[HSE06] V on Si's site near the interface of SiO2 on the polar faces of 4H-SiC, 1.3 Å into the 4H-SiC from interface 2, the C face, (000-1), of 4H-SiC against SiO2, at a site bonded to 4 C (remark: one site in one model; this method missed its lab check): isotropic V-51 hyperfine coupling of the atom with the most spin (charge state 0) = -112.2 MHz